First-principles data

[r²SCAN+rVV10] Rb₃Au₃As₂ [R3̄m]: hole mass (in the ab plane) = 1.0 m_e, hole mass (along c) = 0.50 m_e
[r²SCAN+rVV10] Rb3Pr2SmSe6 [C2/m]: hole mass (along a) = 0.57 m_e, hole mass (along b) = 0.57 m_e, hole mass (normal to the ab plane) = 3.1 m_e
[r²SCAN+rVV10] Li₂Tl₂USe₄ [C2/m]: hole mass (along b) = 1.0 m_e, hole mass (at 16° from a) = 32 m_e
[r2SCAN] RbY₂Cu₃S₅ [Cmcm]: hole mass (along c) = 1.3 m_e, hole mass (along a) = 1.4 m_e, hole mass (along b) = 3.4 m_e
[r²SCAN+rVV10] Rb3PrTb2S6 [C2/m]: hole mass (along a) = 0.65 m_e, hole mass (along b) = 0.65 m_e, hole mass (normal to the ab plane) = 4.1 m_e
[r2SCAN] AgPdGaF₆ [P4₂nm]: hole mass (in the ab plane) = 4.5 m_e
[r²SCAN+rVV10] NiIn₂Se₄ [P1]: hole mass (at 21° from [01−1]) = 0.19 m_e, hole mass (at 11° from a) = 0.93 m_e, hole mass (at 17° from [011]) = 4.4 m_e
[r²SCAN+U] Sr2MnTaO6 [C2/m]: hole mass (normal to the bc plane) = 0.35 m_e, hole mass (along c) = 2.2 m_e, hole mass (along b) = 2.2 m_e
[r²SCAN+rVV10] C₁₀H₄F₄O₂ [P1̄]: hole mass (at 13° from [101]) = 25 m_e, hole mass (at 16° from [11−1]) = 33 m_e, hole mass (at 12° from [011]) = 48 m_e
[r2SCAN] La₂PdScO₆ [C2/m]: hole mass (normal to the bc plane) = 4.6 m_e, hole mass (along c) = 16 m_e, hole mass (along b) = 16 m_e
[r2SCAN] Li₂PdH₄ [I4/mmm]: hole mass (in the ab plane) = 5.9 m_e, hole mass (along c) = 0.56 m_e
[r²SCAN+U] Sr2Ca6Mn7TiO24 [P1]: hole mass (at 6° from b) = 2.7 m_e, hole mass (at 6° from the normal to the bc plane) = 3.1 m_e, hole mass (at 2° from the normal to the ab plane) = 24 m_e
[r²SCAN+rVV10] RaAc₂MnS₅ [I4/mcm]: hole mass (in the ab plane) = 3.6 m_e, hole mass (along c) = 1.6 m_e
[r2SCAN] Sr₅AgO₆ [C2/m]: hole mass (along [10−1]) = 0.64 m_e, hole mass (along [101]) = 39 m_e, hole mass (along b) = 48 m_e
[r²SCAN+rVV10] BiRuO₅ [P1]: hole mass (at 21° from the normal to the bc plane) = 2.3 m_e, hole mass (at 18° from b) = 9.6 m_e
[r²SCAN+U] Sr₂ScMoO₆ [P1̄]: hole mass (at 20° from [011]) = 3.2 m_e, hole mass (at 20° from [101]) = 5.5 m_e
[r²SCAN+rVV10] PbPtBr₆ [C2/c]: hole mass (at 4° from [10−1]) = 3.5 m_e, hole mass (along b) = 5.5 m_e, hole mass (along [101]) = 7.5 m_e
[r2SCAN] Ag2In2SnS6 [C2/m]: hole mass (at 2° from c) = 0.46 m_e, hole mass (along b) = 0.86 m_e, hole mass (at 2° from the normal to the bc plane) = 0.90 m_e
[r²SCAN+rVV10] Cu₂ReCl₆ [R3̄]: hole mass (in the ab plane) = 3.0 m_e, hole mass (along c) = 15 m_e
[r²SCAN+U] Sr₃Cr₂O₈ [C2]: hole mass (at 3° from a) = 2.8 m_e, hole mass (along b) = 5.7 m_e, hole mass (at 3° from the normal to the ab plane) = 14 m_e
[r2SCAN] La₃CuO₆ [Cmc2₁]: hole mass (along c) = 1.7 m_e, hole mass (along b) = 28 m_e, hole mass (along a) = 37 m_e
[r2SCAN] Hg₂GeSiP₄ [I4̄]: hole mass (in the ab plane) = 0.49 m_e, hole mass (along c) = 0.22 m_e
[r²SCAN+U] TaV2O6 [Amm2]: hole mass (along c) = 0.95 m_e, hole mass (along b) = 3.2 m_e, hole mass (along a) = 40 m_e
[r2SCAN] Fe₃Se₄S₂ [Pm]: hole mass (at 18° from [10−1]) = 0.58 m_e, hole mass (along b) = 1.2 m_e, hole mass (at 4° from [101]) = 1.5 m_e
[r2SCAN] K₃Cu₂Cl₉ [P3̄m1]: hole mass (in the ab plane) = 2.1 m_e, hole mass (along c) = 3.0 m_e
[r2SCAN] Na₂SrNpO₄ [P2/m]: hole mass (along b) = 2.5 m_e, hole mass (along c) = 17 m_e
[r²SCAN+rVV10] C17H15ClO [P-1]: hole mass (at 26° from b) = 2.5 m_e, hole mass (at 13° from [111]) = 4.4 m_e
[r2SCAN] CaBi₂RuO₆ [C2]: hole mass (along b) = 3.3 m_e, hole mass (along a) = 10 m_e
[r²SCAN+U] Sr₃LuFeO₆ [R3̄c]: hole mass (in the ab plane) = 29 m_e, hole mass (along c) = 12 m_e
[r2SCAN] SrTaF₇ [P2₁/m]: hole mass (along b) = 3.2 m_e, hole mass (at 42° from c) = 8.7 m_e, hole mass (at 42° from the normal to the bc plane) = 12 m_e
[r2SCAN] SrGeO₂S [Cmcm]: hole mass (along a) = 1.4 m_e, hole mass (along c) = 1.6 m_e, hole mass (along b) = 3.8 m_e
[r²SCAN+rVV10] C10H11NO3S [P-1]: hole mass (along b) = 2.3 m_e, hole mass (at 27° from a) = 18 m_e